We ran PBEsol on a (001) surface slab of AuCuIn (about 14 Å thick, orientation given in the ordered crystal's axes, with palladium in place of the outermost indium) and found that its ⟨d_NN⟩ is 2.634 Å, its vertical height h between the lowest and highest atoms is 10.12 Å and its nearest-neighbor distance between a substituted site and the rest of the film is 2.584 Å.

We ran PBEsol on a (100) surface slab of YAu (t ≈ 11 Å, outermost Au atoms replaced with Ag) and found that its ⟨d_NN⟩ is 2.916 Å, its vertical height h between the lowest and highest atoms is 9.464 Å and its nearest-neighbor distance between a substituted site and the rest of the film is 3.036 Å.

When the (100) surface of ErRu2Si2 [I4/mmm] (6.2 Å film) is calculated with PBEsol, the ⟨d_NN⟩ is 2.488 Å, the separation of the film's two opposite outermost atomic planes is 4.140 Å and the min. internuclear distance is 2.309 Å.

When SrGaBi [Pnma] is calculated with HISS, the electronic density of states near the Fermi level (within about 0.4 eV) is 0.115 states/eV per atom.

When GdBiO4 [P2_1/c] is calculated with r2SCAN, the magnetization M is 1.2 μB per atom.

When LaAuGa2Al4 [P4/mmm] is calculated with HSE06, the electronic density of states near the Fermi level (within about 0.4 eV) is 0.202 states/eV per atom, the arithmetic mean of the Voigt and Reuss shear moduli is 39.55 GPa, the aggregate Young's modulus Y (VRH) is 103.1 GPa, the stiffness matrix element C11 is 112.3 GPa, the stiffness matrix element C12 is 70.72 GPa and the stiffness matrix element C13 is 70.48 GPa.

When the neutral hydrogen self-interstitial in Fr2MgH4 [I4/mmm] (simulation box of 35 atoms) is calculated with TASK (remark: doubtful: differences from other cells or methods may come from unequal k-meshes, smearings or other settings), the largest local magnetic moment (spin contribution) is 0.382 Bohr magnetons.

When the (10-10) surface of LaScNiP2 [P63mc] (6.9 Å film) is calculated with r2SCAN, the vacuum work function is 3.3 eV.

When a neutral O vacancy (site 3 of 5) in MgSn2O5 [Cmc21] (32-atom cell, from the pure elements) is calculated with HSE06, the defect formation enthalpy ΔH_f is 4.2 eV.

When Fe substituting for Cr in TiCr [P63/mmc] (1 in 18) is calculated with r2SCAN+rVV10, the substitution energy is -0.7 eV.

When the (100) surface plane of CaMnNiP2 [I-4m2] (thickness t = 5.7 Å) is calculated with PBEsol, the electronic density of states near the Fermi level (within about 0.2 eV) is 0.629 states/eV per atom, the spin polarisation of the electronic states near the Fermi level is -7.76 % and the largest local magnetic moment (spin contribution) is 2.255 Bohr magnetons.

When the (001) surface plane of TlTaSe3 [Pnma] (thickness t = 14.7 Å) is calculated with PBEsol, the valence band maximum below the vacuum level is 5.0 eV.